First-principles data

formula; space group; functional; remark; result
PtTeIBr; P2₁/m; r2SCAN with spin–orbit coupling; -; "spin splitting ΔEVB 0.00 meV; valence-band spin-splitting coefficient α 0.00 eV Å; conduction-band spin splitting 0.00 meV; spin-splitting strength α in the conduction band 0.00 eV Å"
Ta3Ru5; Cmmm; r2SCAN; -; "ε″ (interband, 3 eV) 32; ε″ (interband, 5 eV) 17"
Zn₄AuPt₅; P4/mmm; r2SCAN; -; "ε″ (interband, 3 eV) 10; ε″ (interband, 5 eV) 6.0"
Rb2EuMgBi2; P-4m2; r2SCAN+rVV10; -; "conduction-band density-of-states effective mass 0.46 m_e; 300 K effective density of conduction-band states NC 7.8e+18 cm⁻³; energy separation to the next conduction band of the same spin 0.75 eV; E(VB) − E(VB−1) in the spin channel of the valence-band maximum 0.00 eV"
Al₂Rh₆B; Fm3̄m; r2SCAN; -; "ε″ (interband, 3 eV) 13; ε″ (interband, 5 eV) 6.7"
NiZnY₂O₆; R3̄; r2SCAN+U; -; "energy above hull (E_hull) 63 meV atom⁻¹; crystallographic density Dx 6.18 g/cm^3"
KH₂Cl₃; C2/c; r2SCAN; -; "conduction-band density-of-states effective mass 0.44 m_e; 300 K effective density of conduction-band states NC 7.4e+18 cm⁻³; splitting between the lowest and second-lowest conduction bands 1.19 eV; effective mass of a hole (m*h) 3.0 m_e; effective hole mass for density of states calculations 7.0 m_e; 300 K effective density of valence-band states NV 4.6e+20 cm⁻³"
Ag₆ScY₂; C2/m; r2SCAN; elastically unstable; crystallographic density Dx 7.77 g/cm^3